Calculated properties

1. Au2BaS2 [I4_1/amd]: r2SCAN (remark: with most of the surface rearranged) relative area of the {001} form in the equilibrium morphology 0.0 %
2. BeGeP2 [I-42d]: r2SCAN+rVV10 relative area of the {001} form in the equilibrium morphology 2 %
3. Ag2KPS4 [I-42m]: r2SCAN+rVV10 relative area of the {001} form in the equilibrium morphology 11.6 %
4. Al8Cu4Ca [I4/mmm]: r2SCAN+rVV10 relative area of the {001} form in the equilibrium morphology 1.1 %
5. stannite ZnCu2SiTe4: r2SCAN+rVV10 relative area of the {001} form in the equilibrium morphology 9.7 %
6. Ta2VO6 [P42/mnm]: r2SCAN relative area of the {001} form in the equilibrium morphology 3.4 %
7. SmUN2 [P4/mmm]: r2SCAN relative area of the {001} form in the equilibrium morphology 32.3 %
8. Bi2O2Te [I4/mmm]: r2SCAN relative area of the {001} form in the equilibrium morphology 0.0 %
9. AlZn2AgTe4 [I-42m]: r2SCAN+rVV10 relative area of the {001} form in the equilibrium morphology 5.7 %
10. ZnSe: r2SCAN+rVV10 relative area of the {001} form in the equilibrium morphology 1.8 %
11. stannite-type SnZnAg2S4: r2SCAN+rVV10 relative area of the {001} form in the equilibrium morphology 17.2 %
12. Al2Y4O [I4/mmm]: r2SCAN relative area of the {001} form in the equilibrium morphology 29.9 %
13. NpSc2O6 [P4_2/mnm]: r2SCAN relative area of the {001} form in the equilibrium morphology 1.3 %
14. In2MnHg4Te8 [I-4m2], face: (0 0 1): r2SCAN+rVV10 relative area of the {001} form in the equilibrium morphology 0.0 %
15. ZnCdTe2 [P-4m2]: r2SCAN+rVV10 relative area of the {001} form in the equilibrium morphology 2.3 %
16. Rh5Sc2SiB2 [P4/mbm]: r2SCAN relative area of the {001} form in the equilibrium morphology 0.0 %
17. NbS [P-6m2], face: (0 0 1): PBEsol (remark: with most of the surface rearranged) relative area of the {001} form in the equilibrium morphology 11.6 %
18. BeAg2SiSe4 [I-4]: r2SCAN+rVV10 relative area of the {001} form in the equilibrium morphology 1.3 %
19. Fe5Ge2B [I4/mcm]: r2SCAN relative area of the {001} form in the equilibrium morphology 5.3 %
20. In4Sb3Se [I-42m]: r2SCAN+rVV10 (remark: with most of the surface rearranged) relative area of the {001} form in the equilibrium morphology 1 %
21. RuCeAsN [P4/nmm]: r2SCAN relative area of the {001} form in the equilibrium morphology 12 %
22. Nb4VNi4P4 [I4/m]: r2SCAN relative area of the {001} form in the equilibrium morphology 2.3 %